crystal  space group  system  method  remark  result  measured
tetragonal barium carbodiimide  -  -  DFT-HSE06  -  theoretical band gap 3.83 eV  -
Cr4SiB4  No. 71  -  DFT-PBEsol  -  shear modulus 191 GPa; Young's modulus 473 GPa  -
Co2Sn3  C2/c  -  DFT-r2SCAN  -  largest atomic moment 0.64 μB; magnetisation 0.00 T; size of the spin polarisation at Fermi level 0.00 %; lead of parallel spins over the best other order -9 meV per magnetic atom  -
CoCr3Cl12  C2/m  -  r2SCAN+U+rVV10  the magnetic order is undecided  magnetic moment 0.56 μB/atom  -
strontium indium oxide  No. 62  (410) face  DFT-r2SCAN  -  surface energy 1.26 J/m2  -
KRh8Sb5  No. 123  -  DFT-r2SCAN  -  formation energy -0.42 eV/atom  -
Mn4FeGeB2  No. 140  -  DFT-r2SCAN  -  density 7.19 g/cm³; energy above competing phases 23 meV/atom; cohesive energy 4.51 eV/atom; states at Fermi level 0.43 per eV per atom  -
Co2WAl  No. 225  (331) face  DFT-r2SCAN  -  work function 4.79 eV  -
AlB2-type TaB2  P6/mmm  -  DFT-r2SCAN  -  formation energy -0.68 eV/atom  formation enthalpy = -50.2 kcal/mol
La5Al3Ti3O18  No. 2  (10-1) face  DFT-r2SCAN  -  surface energy 1.35 J/m2  -
Hf15MoGe16  Cm  -  DFT-r2SCAN  -  formation energy -0.62 eV/atom  -
Mg27Cd8SnTe36  No. 6  (010) face  DFT-r2SCAN  -  surface energy 0.30 J/m2  -